DFT results

beta-Ga2O3, Li_Ga–Fe_Ga center, most favourable atomic arrangement for each defect charge by r2SCAN (remark: not checked against measurements) => defect relaxation volume in charge state -1 at EF = E_VBM 0.2 Å^3, relaxation volume at charge -1, Fermi level at the bottom of the conduction band -7.1 Å^3
regular Al–O bond near the Al2O3/As-terminated GaAs(001) interface, 2.7 Å into the amorphous Al2O3 from interface 1, the upper As-terminated (001) face of GaAs against Al2O3, total charge 0, reaction: Al-O + H2 → Al-H + H-O by r2SCAN+rVV10 (remark: one path at one site in one model; the bonds that change differ from those named; not checked against measurements) => activation energy of the forward reaction 1.07 eV, reverse activation energy 0.77 eV, reaction energy 0.30 eV